First-principles data

HISS gives Bi2 In6 Ni1(10-10) surface in P-62m, #189 (slab thickness = 6.9 Å) a vacuum work function of 4.3 eV.